rev-vdW-DF2 gives Sn₂Ca₂S₃I₂ [P-3m1, no. 164] a V/N of 28.8 A^3/atom.
r2SCAN+rVV10 predicts that 211 MAX phase SnLu₂C has a V/N of 20.2 A^3/atom.
r2SCAN meta-GGA predicts that Pd₂TlS₃ [R-3m, no. 166] has an E_f of -0.45 eV/atom.
r2SCAN meta-GGA predicts that CuYGe [P6₃/mmc, no. 194] has a root-mean-square Fermi speed ⟨v_F²⟩^(1/2) of 3.89 10⁵ m/s.
HSE06 hybrid DFT gives BiMnLi [P4/nmm, no. 129] a calculated minimum direct energy gap of 1.58 eV.
linear response in PBEsol predicts that Hf₂PS [P-6m2, no. 187] has an electron-phonon coupling constant λ of 0.47.
r2SCAN+rVV10 predicts that CuCaP [P6₃/mmc, no. 194] has a localised surface plasmon Q factor (−ε_1/ε_2) for 633 nm light of 0.00 and a R(633 nm) of 48 %.
r2SCAN+D4 gives BiGeSBr₃ [P3m1, no. 156] a conduction-band density of states effective mass of 0.84 m_e, a minimum energy separation to the next conduction band for states near the CBM of 0.50 eV, an effective electron mass m_n* in the direction of lowest mass of 0.32 m_e, a m*_e along the heaviest axis of 35.58 m_e, an energy of the next band above the CBM at the same k-point, relative to the CBM of 0.54 eV and a m*_DOS,h of 5.76 m_e.